Computed values

## ZrRh3B (Pm-3m), (100) surface, sites: 1
RPA, on RPBE's structures results
adsorption energy of H in the RPA: -0.54 eV

## cubic TaC(100) slab, sites: 1
RPA, on RPBE's structures results
adsorption energy of H in the RPA: 0.08 eV
adsorption energy of OH in the RPA: -0.85 eV
adsorption energy of H less that of OH in the RPA: 0.93 eV

## Cd3Pd(112) slab (I4/mmm)
RPA, on RPBE's structures results
remark: relaxed again to a volume 8% larger than its try's
adsorption energy of H in the RPA: 0.19 eV
adsorption energy of CO in the RPA: -0.48 eV
adsorption energy of H less that of CO in the RPA: 0.68 eV

## Co2BiO6(10-11) slab (P-31m), sites: 1
RPA, on RPBE's structures results
remark: relaxed again to a volume 10% larger than its try's
adsorption energy of H in the RPA: -1.85 eV
adsorption energy of OOH in the RPA: 4.40 eV
adsorption energy of H less that of OOH in the RPA: -6.26 eV

## CsCl-type ZnRh(110) slab, sites: 2
RPA, on RPBE's structures results
adsorption energy of H in the RPA: -0.62 eV
adsorption energy of CO in the RPA: -1.62 eV
adsorption energy of H less that of CO in the RPA: 1.01 eV

## α-Zr (P63/mmc), (0001) surface, sites: 1
RPA, on RPBE's structures results
adsorption energy of H in the RPA: -1.08 eV

## Pd6Sr2As(001) slab (C2/m)
RPA, on RPBE's structures results
adsorption energy of H in the RPA: -0.66 eV
adsorption energy of CO in the RPA: -1.54 eV
adsorption energy of H less that of CO in the RPA: 0.88 eV

## Pd6TiCa(001) slab (P4/mmm)
RPA, on RPBE's structures results
adsorption energy of H in the RPA: -0.71 eV
adsorption energy of CO in the RPA: -1.21 eV
adsorption energy of H less that of CO in the RPA: 0.49 eV

## Ca5LaPd6 (Cmmm), (010) surface, sites: 2
RPA, on RPBE's structures results
adsorption energy of H in the RPA: -0.35 eV
adsorption energy of CO in the RPA: -0.44 eV
adsorption energy of H less that of CO in the RPA: 0.09 eV

## FeMn3(001) slab (Immm), sites: 1
RPA, on RPBE's structures results
adsorption energy of H in the RPA: -0.67 eV
adsorption energy of CO in the RPA: -1.38 eV
adsorption energy of H less that of CO in the RPA: 0.71 eV

## Al4CoSr(001) slab (Pmma), sites: 1
RPA, on RPBE's structures results
adsorption energy of H in the RPA: -0.66 eV

## Ir2ZnB2 (I4/mmm), (001) surface, sites: 1
RPA, on RPBE's structures results
adsorption energy of H in the RPA: -0.83 eV